When V2Ru3Ir3 in P-6m2, #187 is calculated with r2SCAN, the Bader partial charge averaged over V sites is 1.27 e, the Bader partial charge averaged over Ru sites is -0.20 e and the Bader partial charge averaged over Ir sites is -0.65 e.
We ran r2SCAN+U on La15Ni8O32 in Cm, #8 and found that its Bader partial charge averaged over La sites is 2.11 e, its Bader partial charge averaged over Ni sites is 1.35 e and its Bader partial charge averaged over O sites is -1.33 e.
We ran r2SCAN on CsSrVO4 in P21/m, #11 and found that its Bader partial charge averaged over Cs sites is 0.88 e, its Bader partial charge averaged over Sr sites is 1.64 e, its Bader partial charge averaged over V sites is 2.19 e and its Bader partial charge averaged over O sites is -1.18 e.
We ran r2SCAN on FeNi12As3 in P4/mmm, #123 and found that its Bader partial charge averaged over Fe sites is 0.55 e, its Bader partial charge averaged over Ni sites is 0.01 e and its Bader partial charge averaged over As sites is -0.21 e.